Computed values

F in an interstitial position (Fᵢ) in ZnRuO₄ in #13 was studied in r2SCAN, where its change of the cell's net moment with one F atom added equals 1 μB.
F in an interstitial position (Fᵢ) in V₃C₂ in #63 was studied in r2SCAN, where its change of the cell's net moment with one F atom added equals 0.00 μB.
Interstitial F in MgTa2N4 in Cmcm was studied in r2SCAN, where its change of the cell's net moment with one F atom added equals 0.00 μB.
F in an interstitial position (Fᵢ) in BaGdO₃ in #167 was studied in r2SCAN, where its change of the cell's net moment with one F atom added equals 1 μB.
Within r2SCAN, F in an interstitial position (Fᵢ) in ZrNb₅C₆ in #12 is found to have a change of the cell's net moment with one F atom added of 0.00 μB.
F in an interstitial position (Fᵢ) in Ca₂Nd₂FeNb₃O₁₄ in #13 was studied in r²SCAN+U (remark: 4f moments left out), where its change of the cell's net moment with one F atom added equals 1 μB.
Within revTPSS, interstitial F in Zr4AlC3 in P63/mmc is found to have a change of the cell's net moment with one F atom added of 0.00 μB.
Within r²SCAN+rVV10, interstitial F in wurtzite MgTe in P63mc is found to have a change of the cell's net moment with one F atom added of 1 μB.